Simulation summary

When AsTe in P-3m1, No. 164 is calculated with r2SCAN+D4, the enthalpy of formation is 0.0 eV atom⁻¹.

We ran r2SCAN on Ni₂NbIn in Fm-3m, No. 225 and found that its enthalpy of formation is -0.2 eV atom⁻¹.

We ran r2SCAN+rVV10 on Ba₂GaHP₄O₁₄ in P-1, No. 2 and found that its enthalpy of formation is -2.6 eV atom⁻¹.

We ran HSE06 on ZnAlAsSe in I2₁2₁2₁, No. 24 and found that its enthalpy of formation is -0.7 eV atom⁻¹.

When hafnium tungstate in C2/c, No. 15 is calculated with r2SCAN, the enthalpy of formation is -2.7 eV atom⁻¹.

We ran r2SCAN on Cs₂TiGe₃O₉ in P6₃/m, No. 176 and found that its enthalpy of formation is -2.2 eV atom⁻¹.

We ran r2SCAN on dinickel nitride in P4/mmm, No. 123 and found that its enthalpy of formation is 0.1 eV atom⁻¹.

We ran r2SCAN+U on Li5Mn6O12 in P1 and found that its enthalpy of formation is -2.1 eV atom⁻¹.

When Mg₂Ni₃O₈ in C2/m, No. 12 is calculated with r2SCAN+U, the enthalpy of formation is -1.5 eV atom⁻¹.

When YCrO3 in Pnma is calculated with HSE06, the enthalpy of formation is -3.1 eV atom⁻¹.

We ran r2SCAN on Hf₂NiAl₃ in R-3m, No. 166 and found that its enthalpy of formation is -0.6 eV atom⁻¹.

When BaErCuS3 in Cmcm is calculated with r2SCAN+rVV10, the enthalpy of formation is -2.0 eV atom⁻¹.

Experiment gives KBO2 (R-3c) a formation enthalpy of -981.6 kJ/mol (298.15 K). When potassium metaborate in R-3c, No. 167 is calculated with r2SCAN+rVV10, the enthalpy of formation is -2.5 eV atom⁻¹.

When LiScGeO₄ in Pnma, No. 62 is calculated with r2SCAN+rVV10, the enthalpy of formation is -2.7 eV atom⁻¹.

When Ti₂SnO₆ in C2/m, No. 12 is calculated with HSE06, the enthalpy of formation is -2.6 eV atom⁻¹.

When Cu₂CdSiSeS₃ in Cm, No. 8 is calculated with r2SCAN, the enthalpy of formation is -0.6 eV atom⁻¹.

We ran r2SCAN on InGa₇Si₈O₂₈ in P1, No. 1 and found that its enthalpy of formation is -2.5 eV atom⁻¹.

We ran r2SCAN+U on MgSc₇Cr₈Te₈O₄₈ in P-1, No. 2 and found that its enthalpy of formation is -2.3 eV atom⁻¹.

When ScZr₆N₈ in Fm-3m, No. 225 is calculated with r2SCAN, the enthalpy of formation is -1.9 eV atom⁻¹.

We ran rev-vdW-DF2 on WS7F48 in Im-3m and found that its enthalpy of formation is -1.9 eV atom⁻¹.

We ran r2SCAN+U on LiSr15Cu8Ir8O48 in P1 and found that its enthalpy of formation is -1.8 eV atom⁻¹.

When CaNi₃ in R-3m, No. 166 is calculated with r2SCAN, the enthalpy of formation is -0.1 eV atom⁻¹.

When La3YTi4O14 in R-3m is calculated with HSE06, the enthalpy of formation is -3.4 eV atom⁻¹.

We ran r2SCAN on Hf₂Al₄C₅ in R-3m, No. 166 and found that its enthalpy of formation is -0.5 eV atom⁻¹.